{"formula": "Ga1 In1 O4 Zn1", "sg": "No. 10", "case": "Li-N pair (Li_Zn–N_O), Ga and Zn ordered in rows, charge -1, spin 1/2, on the O site with 2 Ga and 2 Zn at a mean 2.03 Å, about Cs symmetry, nucleus: Li with 4 O at 1.89 to 2.03 Å, part of the defect, 2.57 Å from the atom with the most spin", "xc": "PBEsol on HSE06 geometries", "isotropic ⁷Li hyperfine coupling a [MHz]": -0.88, "axial ⁷Li hyperfine coupling b (A∥ = a + 2b) [MHz]": 1.80, "quadrupole coupling eQVzz/h of ⁷Li [MHz]": 0.07, "net spin on the atom (in its Voronoi cell) [electrons]": 0.009}